a-InGaZnO4 model prepared by cooling at 270 K/ps, In atom (bonded to 5 O at 2.05 to 2.34 Å), defect-free, melt-quenched sample 5
functional: HSE06 on r2SCAN geometries
remark: such values missed their lab check, which had only other elements; a learned potential made the glass
quadrupole coupling C_Q of ¹¹⁵In: 165 MHz

cubic Mo (Im-3m, #229), under equibiaxial tensile strain in the (111) plane, relaxed along the normal
functional: DFT (PBEsol)
mean in-plane true stress (at 0.8% biaxial strain): 3.34 GPa
mean in-plane true stress (at 2% biaxial strain): 8.13 GPa
mean in-plane true stress (at 4% biaxial strain): 15.5 GPa

methylated a-SiO2 representing SiOCH, with surface densities of 2.8 nm⁻² for Si-CH3 and 1.4 nm⁻² for OH, inhibitor layer of phenol (bound by phenol → C6H5O* + H*, opening a bond of the surface), 1.45 nm² periodic slab, molecular surface concentration 0.7 nm⁻²
functional: r2SCAN+rVV10
remark: one patch of a glass that a learned potential made; the slab may have a lower form; this layer may not form
highest occupied level of the slab (relative to vacuum): -6.07 eV
lowest unoccupied level of the slab (relative to vacuum): -1.19 eV

V_O near the a-Al2O3/a-InGaZn4O7 interface, 5.2 Å into the amorphous Al2O3 from interface 1, total charge 0, reaction: the O vacancy + H2 → 2 H on its cations
functional: r2SCAN+rVV10
remark: one path at one site in one model; may include a change elsewhere in the stack; not checked against measurements
energy of the final state relative to the neutral site alone and H2 in the gas: -1.07 eV

orthorhombic Si2Ti (Fddd, #70), Ti randomly substituted for Si, concentration 9% on the silicon sublattice, 6.2 per 100 sites overall
functional: DFT (PBEsol)
shortest distance from Ti to the nearest Ti: 2.55 Å
shortest distance from Ti to the nearest Si: 2.47 Å
shortest distance from Si to the nearest Si: 2.41 Å

Ga(CH3)3 on the clean Rh (111) face, coverage 1.01 per nm², reacted: split into GaCH3 (on Rh) and 2 × CH3 (on Rh), 2 Ga-C bonds opened
functional: rev-vdW-DF2
shortest bond from adsorbate Ga to surface Rh: 2.44 Å

tetragonal NW2 (I4_1/amd, #141), randomly distributed W vacancies, concentration 5% on the tungsten sublattice, 3.1 per 100 sites overall
functional: r2SCAN on PBEsol geometries
density of states at the Fermi level: 0.45 states/(eV atom)

thermal ALD of IrSi on Si-terminated IrSi(011) (axes b < a < c) from Ir(acac)3, then SiCl4, then H2, doses: 10 Pa for 2 s then 100 Pa for 10 s then 100 Pa for 10 s, with 5 s purges, acac: acetylacetonate
functional: a mean-field microkinetic model on r2SCAN+rVV10//rev-vdW-DF2 (worse than guessing on published processes)
remark: this model missed its lab check; growth from the precursor alone may be false; the model has no sink for the precursor's carbon, so any that stays limits growth; no growth of IrSi, with solid SiO2 favoured; that may be false, as this functional puts deposition too far uphill
net Ir growth per cycle (100 °C): 0.00 atoms/nm²
net Si growth per cycle (100 °C): 0.00 atoms/nm²

(22-41)[1-100] symmetric tilt grain boundary of hcp Ru
functional: r2SCAN + Landauer transport
remark: this method missed its lab check
specific resistance: 0.448 fΩ m²
mean electron reflection probability: 40.4 %
Landauer conductance per area: 0.9009 ×10¹⁵ S/m²

Al-substituted rutile TiO2 (8-f.u. supercell, 2 Al_Ti, 1 oxygen vacancy), lowest-energy configuration found, (101) film strained 50% of the way to the IrO2 lattice, space group P1, ideal rutile axes
functional: r2SCAN+rVV10
remark: not checked against measurements; undoped rutile TiO2 comes out much too soft; includes local shifts around the defects
mean polar displacement of Ti along a: 0.038 Å
mean polar displacement of Ti along b: 0.037 Å
mean polar displacement of Ti along c: 0.043 Å
ionic polarization from formal charges: 12.3 μC/cm²

tricarbonyl(2,3-dimethylbutadiene)ruthenium adsorbed on diamond(100)-(2×1), with one H on each dimer atom, adsorbed without dissociation, 0.99/nm²
functional: r2SCAN+rVV10
remark: not checked against measurements
adsorption energy (negative if bound): -0.56 eV

surface-fluorinated rutile-type SnO2(110) with an areal F density of 9.3 nm⁻², reaction Sn* + F* + Sn(acac)2(g) → Sn(acac)* + SnF(acac)(g) at a top Sn atom (originally bonded to 5 O and 1 F), 1.29 nm² surface cell
functional: rev-vdW-DF2//r2SCAN+rVV10
remark: not checked against measurements; sensitive to the slab's thickness
reaction energy of the ligand's uptake: -0.10 eV